compound & space group & case & method & remark & result \\
\hline
MoS6W2 & - & sheet & DFT (PBE) & - & ionization energy 5.8 eV \\
C2Ge2PbSi3 & P3m1, #156 & - & DFT-LDA & - & cell volume per atom 17 Å^3/atom \\
Mg5O7Zn2 & I4/mmm, #139 & -2.4% uniaxial deformation along [001] & SevenNet-l3i5 (machine-learned potential) & - & ΔE vs. the undeformed cell 3.657 meV per atom; applied uniaxial stress (σ > 0 for tension) -5.163 GPa \\
Au3Pd2Pt2Rh & P2/m, #10 & under biaxial strain of -3% in the (001) plane & TPSS & doubtful & DOS within ~0.2 eV of EF 1.200 states/eV per atom; largest local magnetic moment (spin contribution) 0.137 μ_B \\